[r2SCAN-D4//ωB97X-D3(BJ)] gaseous BiPh3, name: triphenylbismuth (remark: not checked against measurements; the ion is at best metastable): adiabatic electron affinity = 0.22 eV, anion vertical detachment energy = 0.88 eV
[hybrid DFT (HSE06)] wurtzite beryllium monoxide, point defect N_O: distance from the N atom to its nearest neighbour, O (charge +4) = 1.30 Å, displacement of the N atom from the lattice site (charge +4) = 1.61 Å, distance from the N atom to its nearest neighbour, O (charge +3) = 1.26 Å, displacement of the N atom from the lattice site (charge +3) = 1.27 Å, distance from the N atom to its nearest neighbour, O (charge +2) = 1.43 Å, displacement of the N atom from the lattice site (charge +2) = 0.72 Å
[DD-r2SCAN] baddeleyite-type hafnium(IV) oxide, point defect As_O, on the O site with 3 Hf neighbours at a mean 2.08 Å, net spin 1 μB at charge 0 and 0 μB at charge -1 (remark: one charge is never the lowest (negative U)): mass-weighted displacement ΔQ between the charge states (0/-1) = 2.39 amu^½ Å, largest displacement of an atom between the charge states (0/-1) = 0.14 Å
[DFT-LDA] anatase TiO2 co-doped with 1 Ba on Ti and 2 F on O sites per 8 formula units, lowest arrangement found, stress-free, space group P-42m, the ideal anatase cell's axes a ≤ b (remark: the same calculation in r2SCAN+rVV10 missed its lab check): soft-mode frequency along a = 65 cm-1, soft-mode frequency along b = 65 cm-1, soft-mode frequency along c = 248 cm-1, soft-mode share of the ionic permittivity along a = 0.11, soft-mode share of the ionic permittivity along b = 0.11, soft-mode share of the ionic permittivity along c = 0.11
[one-shot HSE06 on r2SCAN+rVV10 orbitals and geometries] slab model of the orthorhombic Pca21 ZrO2 (111) surface (free-standing, 5 cation layers), polar axis c, with 1 × (O added as a peroxide) on each face per 46 Å² cell (remark: not checked against measurements): energy of the crystal that it was cut from relative to the bulk monoclinic (P21/c) phase = 62.4 meV per cation
[HISS] Ge dangling bond (backed by three Si) with added H near the interface of SiO2 on relaxed Si0.75Ge0.25(001), 0.6 Å into the Si0.75Ge0.25 from interface 2 (remark: one site in one model; a lower structure may be missing; the same calculation in HSE06 missed its lab check): binding energy (positive if bound) relative to a free H atom (charge 0 before and after) = 3.22 eV, binding energy (positive if bound) relative to a free H atom (Fermi level at the VBM of Si0.75Ge0.25) = 3.22 eV, binding energy (positive if bound) relative to a free H atom (Fermi level at mid-gap of Si0.75Ge0.25) = 3.22 eV, binding energy (positive if bound) relative to a free H atom (Fermi level at the CBM of Si0.75Ge0.25) = 2.98 eV
[RPBE//rev-vdW-DF2] CHCHO* fragmentation step giving HCO* + CH* on an Ir(211) slab (remark: not checked against measurements): reaction energy (each species adsorbed separately) = -0.48 eV
[DFT-LDA] polar orthorhombic (Pca21) HfO2 with Nb on 6.25% of the cation sites and N on 3.12% of the anion sites, stress-free, one quasi-random Hf30Nb2O62N2 cell (remark: not checked against measurements): mean optical permittivity = 5.40
[r2SCAN+rVV10//rev-vdW-DF2] adlayer of Me-amd on Al/Co-terminated CoAl(110), 1.6 nm² cell, Me-amd: N,N'-dimethylacetamidinate (remark: not checked against measurements; at best metastable in rev-vdW-DF2; a forced packing, past saturation; the program warned about an electronic state; the slab's lower magnetic state isn't used): mean formation energy per adsorbate (5.0 per nm², against CH4(g), NH3(g) and H2(g)) = 5.17 eV
[DFT (r2SCAN)] amorphous InGaZnO4, Ga atom (bonded to 5 O; 3.44 Å from the defect) at interstitial H (charge -1; as a hydroxyl; nearest metals Zn at 2.6 Å, Zn at 2.7 Å, In at 2.7 Å, In at 2.9 Å and Zn at 3.4 Å) (remark: such values missed their lab check; a learned potential made the glass; it may ionize in a larger cell; metals trap two of the electrons, and in HSE06 such forms are almost never as stable as charge +1): quadrupole coupling C_Q of ⁷¹Ga = 18.5 MHz, field-gradient asymmetry η = 0.74
[rev-vdW-DF2] reaction Ni(dmap)* → Ni* + dmap* on Ni/Si-terminated NiSi(111), dmap: 1-dimethylamino-2-propoxide (remark: this method missed its lab check): activation barrier from the adsorbed reactant = 1.10 eV
[DFT (PBEsol)] tantalum(III) nitride (P-6m2), WC-type structure, under a constant hydrostatic pressure of 4 GPa: lattice constant a = 2.914 Å, lattice constant c = 2.863 Å
[r2SCAN+rVV10//rev-vdW-DF2] surface reaction SiH2OC(CH3)(CHC(CH3)(O))_ads → acac_ads + SiH2_ads on Mo(111), acac: acetylacetonate (remark: not checked against measurements): reaction energy (each species adsorbed separately) = -0.49 eV
[DFT (PBEsol)] wurtzite Al0.75Sc0.25N with Ga on 8.33% of the cation sites, (0001) film at +3% biaxial strain, one quasi-random Al32Sc12Ga4N48 cell, uniform polarization reversal through the layered hexagonal structure (remark: the same calculation in r2SCAN+rVV10 missed its lab check; real films switch at far lower fields): intrinsic coercive field from the path's steepest slope (forward) = 12.1 MV/cm, intrinsic coercive field from the path's steepest slope (backward) = 11.5 MV/cm
[ωB97M-V//r2SCAN+rVV10] clean amorphous Al2O3 surface, reaction Al* + Hhfac(g) → Al(hfac)* + H* (on O) at a top Al atom (originally bonded to 3 O), 1.11 nm² cell (remark: not checked against measurements; one patch of a glass that a learned potential made): reaction energy of the ligand's uptake = -3.14 eV
[r2SCAN+rVV10] monoclinic HfO2, space group P21/c, with Si substituted on 6.25% of the cation sublattice, clamped to the polar phase's (111) plane at 0% biaxial strain, in its own lowest orientation, one quasi-random Hf30Si2O64 cell (remark: not checked against measurements; the monoclinic phase is strongly distorted): energy relative to the polar Pca21 film = 7.6 meV per formula unit
[DFT (r2SCAN)] tungsten silicide (I4/mmm), C11b structure, in uniaxial strain normal to (110), lateral lattice held (remark: past the first instability in r2SCAN): in-plane normal stress (along [001], at the highest stress, positive in tension) = 8.11 GPa, in-plane normal stress (perpendicular to [001] in the plane, at the highest stress, positive in tension) = 9.35 GPa, shortest Si-Si distance (among the unstrained crystal's neighbours, at the highest stress) = 2.56 Å, longest Si-Si distance (among the unstrained crystal's neighbours, at the highest stress) = 3.06 Å, shortest W-Si distance (among the unstrained crystal's neighbours, at the highest stress) = 2.61 Å, longest W-Si distance (among the unstrained crystal's neighbours, at the highest stress) = 3.03 Å
[transition-state theory on rev-vdW-DF2//r2SCAN+rVV10] W(110) (clean surface), reaction SiH2(NEt2)2 → SiH(NEt2)2* + H* (SiH2(NEt2)2 = bis(diethylamino)silane) at a full inhibitor layer of butanethiol (bound by BuSH → C4H9* + S* + ½ H2; 2.7 per nm²), 1.48 nm² cell, gas at 10 Pa (remark: not checked against measurements; from a constrained structure, not a true saddle; the inhibitors move aside, over an unknown barrier; the top may be a constrained point on the way into the layer; with estimated vibrations): Arrhenius activation energy of the reaction from the adsorbed state (250 °C) = 1.28 eV, log10 of the rate constant of the reaction from the adsorbed state in s⁻¹ (250 °C) = -0.3, log10 of the reverse rate constant in s⁻¹ (250 °C) = 1.3, log10 of the reaction probability per collision (250 °C) = -12.2
[HSE06 (partly with r2SCAN force constants) + T-matrix and Boltzmann transport] cubic diamond (carbon), point defect N_i, charge +1, no free-carrier scattering, 1e20 defects/cm³, 300 K, relaxation-time approximation (remark: the same calculation in r2SCAN missed its lab check on dopants that give free carriers; from a small supercell, whose images affect the defect strongly): phonon frequency (below which 50% of the heat is carried) = 5.0 THz, phonon mean free path (below which 50% of the heat is carried) = 1500 nm
[ωB97X-D3(BJ)] the reactant complex of the gas-phase reaction WCl5 + SiF(OH)(OSiH3)2 → W(OSiF(OSiH3)2)Cl4 + HCl, doublet; second reactant: a molecular model of a silanol beside a fluoride; surface modeled: silica: entropy at 298 K and 1 bar relative to the separated reactants = -213.2 J/(mol K), total Hirshfeld charge on the first reactant's atoms = -0.08 e, net spin population on the first reactant's atoms = 0.98
[DFT (r2SCAN)] elemental silicon, S_Si-O_i, charge 0 (remark: such values missed their lab check; one k-point can split like atoms by about 0.3 eV; the frozen core may make Si's shifts 10 to 20% too large): initial-state Si 2p binding-energy shift from the perfect crystal (one atom 1.9 Å from the defect's centre) = 0.97 eV, initial-state Si 2p binding-energy shift from the perfect crystal (one atom 2.5 Å from the defect's centre) = 0.67 eV, initial-state Si 2p binding-energy shift from the perfect crystal (mean over 2 atoms 2.6 Å from the defect's centre) = 0.61 eV, initial-state Si 2p binding-energy shift from the perfect crystal (one atom 3.4 Å from the defect's centre) = 0.04 eV, initial-state Si 2p binding-energy shift from the perfect crystal (mean over 2 atoms 3.7 Å from the defect's centre) = -0.17 eV, initial-state Si 2p binding-energy shift from the perfect crystal (one atom 3.8 Å from the defect's centre) = 0.19 eV
[r2SCAN with a full core hole] amorphous InZnO_x (In/Zn = 1/3), O atom (neighbours Zn at 1.89 Å (which has 4 O), Zn at 1.93 Å (4 O), Zn at 1.95 Å (4 O), Zn at 1.96 Å (4 O)), defect-free, quenched sample 4, 1 eV broadening, energy scale calibrated to ZnO's measured peak (remark: such values missed their lab check; a learned potential made the glass): onset of the O K-edge absorption (where the cross-section reaches 0.25 Mb) = 532.27 eV, centroid of the O K-edge absorption (over 528 to 548 eV) = 539.09 eV, peak energy of the O K-edge absorption (1st of 3 peaks) = 535.0 eV, peak energy of the O K-edge absorption (2nd of 3 peaks) = 537.9 eV, peak energy of the O K-edge absorption (3rd of 3 peaks) = 543.7 eV
[a collision-limit estimate on CCSD(T)//PBE0-D3(BJ)] gas-phase reaction Mo(iPrCp)2H2 → Mo(iPrCp)H2 + iPrCp (remark: not checked against measurements; a ground state's spin is unsure): log10 of an upper bound on the high-pressure rate constant in s⁻¹ (200 °C) = -34.2, log10 of an upper bound on the high-pressure rate constant in s⁻¹ (300 °C) = -24.0, log10 of an upper bound on the high-pressure rate constant in s⁻¹ (400 °C) = -16.9
[PBEsol + Boltzmann transport with a constant mean free path] Bi1 O6 Re2 (C2/c), r2SCAN structure, axes b < c < a (remark: the same calculation in r2SCAN missed its lab check; so anisotropic that a polycrystal's value can lie far from the mean): ordinary weak-field Hall coefficient at 295 K (negative if electron-like) (averaged over directions) = -6.52 ×10⁻¹⁰ m³/C